DFT results

According to PBEsol on r2SCAN geometries, Ta migration by the vacancy mechanism in RuTi (space group Pm-3m) (on Ti's site, paired with a vacancy of Ti, rich limits set by the pure elements or spontaneous vacancies, ignoring other compounds) (remark: the same calculation in r2SCAN missed its lab check; diffusion in real samples may be far faster) has a Ru-rich activation energy for diffusion via equilibrium vacancies of 5.40 eV and a Ti-rich activation energy for diffusion via equilibrium vacancies of 6.91 eV.

At the DFT (r2SCAN) level, Ge migration by the vacancy mechanism in Ni2Al3 (space group P-3m1) (starting from Ge on Ni's site and a vacancy of Ni, whose lowest pair has Ge moved to Al's site, rich limits set by the pure elements or spontaneous vacancies, ignoring other compounds) (remark: this method missed its lab check; an upper bound; diffusion in real samples may be far faster) shows a Ni-rich activation energy for diffusion via equilibrium vacancies of 4.79 eV and an Al-rich activation energy for diffusion via equilibrium vacancies of 3.20 eV.

According to optB86b-vdW on r2SCAN geometries, Pd migration by the vacancy mechanism in Re (space group P63/mmc) (on Re's site, paired with a vacancy of Re) (remark: the same calculation in r2SCAN missed its lab check on differences between solutes) has an activation energy of diffusion with equilibrium vacancies of 5.06 eV and a diffusion activation energy at constant vacancy concentration of 1.72 eV.

At the optB86b-vdW on r2SCAN geometries level, Ga migration by the vacancy mechanism in RuSi (space group Pm-3m) (on Ru's site, paired with a vacancy of Ru, rich limits set by the pure elements or spontaneous vacancies, ignoring other compounds) (remark: the same calculation in r2SCAN missed its lab check; may not be converged with the cell's size; diffusion in real samples may be far faster) shows a Ru-rich activation energy for diffusion via equilibrium vacancies of 4.41 eV and a Si-rich activation energy for diffusion via equilibrium vacancies of 3.81 eV.